{"compound": "a-Zr0.53Ta0.27Hf0.14Sr0.06O2.075", "method": "r²SCAN with HSE06's shift", "remark": "a learned potential made the glass", "computed Tauc gap energy ET [eV]": 4.90, "refractive index n at λ = 633 nm": 2.142}
{"compound": "amorphous Si42Hf32Ge26 oxide", "method": "r²SCAN+rVV10", "remark": "a learned potential made the glass", "mass density [g/cm^3]": 4.628, "Young's modulus E [GPa]": 66.9, "average cation coordination number": 4.55, "mean bond length ⟨d⟩ [Å]": 1.826, "formation energy [eV per atom]": -2.83}
{"compound": "a-In0.9Sn0.1O1.55", "method": "r2SCAN", "remark": "a learned potential made the glass", "static relative permittivity εr": 15.9}
{"compound": "a-Ta0.54Zr0.26Ti0.2O2.27", "method": "r²SCAN+rVV10", "remark": "a learned potential made the glass", "mass density [g/cm^3]": 6.587, "Young's modulus E [GPa]": 105, "average cation coordination number": 5.90, "mean bond length ⟨d⟩ [Å]": 2.007, "formation energy [eV per atom]": -3.23}
{"compound": "a-Al0.52P0.27B0.21O1.77", "method": "r²SCAN with HSE06's shift", "remark": "a learned potential made the glass", "computed Tauc gap energy ET [eV]": 6.94, "refractive index n at λ = 633 nm": 1.533}
{"compound": "a-As45Ga13Te42", "method": "r²SCAN+D3", "remark": "a learned potential made the glass", "computed Eg excluding tail states [eV]": 1.14}
{"compound": "a-Si0.82Y0.12Al0.06O1.91", "method": "r²SCAN with HSE06's shift", "remark": "a learned potential made the glass", "computed Tauc gap energy ET [eV]": 6.58, "refractive index n at λ = 633 nm": 1.521}
{"compound": "amorphous Ga52Sn29Si19 oxide", "method": "r²SCAN with HSE06's shift", "remark": "a learned potential made the glass", "refractive index n at λ = 633 nm": 1.851}
{"compound": "a-Te0.7Si0.2In0.1", "method": "r²SCAN+rVV10", "remark": "a learned potential made the glass", "mass density [g/cm^3]": 4.951, "Young's modulus E [GPa]": 20.0, "⟨CN⟩": 2.75, "mean bond length ⟨d⟩ [Å]": 2.665, "formation energy [eV per atom]": -0.0589}
{"compound": "a-Si0.47Al0.38B0.15O1.735", "method": "r²SCAN with HSE06's shift", "remark": "a learned potential made the glass", "computed Tauc gap energy ET [eV]": 6.56, "refractive index n at λ = 633 nm": 1.524}
{"compound": "amorphous (HfO₂)₀.₅₂(TiO₂)₀.₃₂₄(La₂O₃)₀.₁₅₆", "method": "r²SCAN+rVV10", "remark": "a learned potential made the glass", "mass density [g/cm^3]": 7.084, "Young's modulus E [GPa]": 113, "average cation coordination number": 6.33, "mean bond length ⟨d⟩ [Å]": 2.189, "formation energy [eV per atom]": -3.66}
{"compound": "a-Si–N (80 at.% Si and 20 at.% N, mass density 2.248 g cm⁻³)", "method": "r²SCAN with HSE06's shift", "remark": "a learned potential made the glass; this method failed a lab check: refractive index", "refractive index n at λ = 633 nm": 3.689}
{"compound": "a-Hf0.5La0.39Si0.11OxNy (N/(N+O) = 0.26)", "method": "r²SCAN+rVV10", "remark": "a learned potential made the glass", "mass density [g/cm^3]": 7.574, "Young's modulus E [GPa]": 107, "average cation coordination number": 6.03, "mean bond length ⟨d⟩ [Å]": 2.259, "formation energy [eV per atom]": -3.11}
{"compound": "a-Ta0.55Ti0.45O2.275", "method": "r²SCAN with HSE06's shift", "remark": "a learned potential made the glass", "computed Tauc gap energy ET [eV]": 4.23, "refractive index n at λ = 633 nm": 2.253}
{"compound": "a-As11Ge16Se73", "method": "r²SCAN with HSE06's shift", "remark": "a learned potential made the glass; this method failed a lab check: Tauc gap, between like materials", "computed Tauc gap energy ET [eV]": 1.64}
{"compound": "amorphous Si64Mg27Ca9 oxynitride with 23% N", "method": "r²SCAN with HSE06's shift", "remark": "a learned potential made the glass", "computed Tauc gap energy ET [eV]": 5.68, "refractive index n at λ = 633 nm": 1.680}